mTASK run on InGaAl2N4 (No. 112), substitutional C on the N site (C_N), 1 in 16 finished: net spin moment of the cell = 1 μB, largest spin moment on one atom = 0.321 μB
DFT (r2SCAN) run on Sc3Zr3MnAs2 (No. 157), neutral interstitial Zr (Zr_i), 27-atom cell, from the pure elements (remark: doubtful: it includes the strain energy of another functional's geometry) finished: formation energy = 3.79 eV
DFT (LDA) run on wolframite-type MgWO4 (P2/c), Bi substituting for W, 1 in 8 (remark: doubtful: it includes the strain energy of another functional's geometry) finished: substitution energy = 7.94 eV
hybrid DFT (HSE06) run on FeCo2 (P21/m) (remark: doubtful: the cells may be in different spin or electronic states, so their differences needn't come from the stated change) finished: density of states within about 0.4 eV of the Fermi level = 0.424 states/eV per atom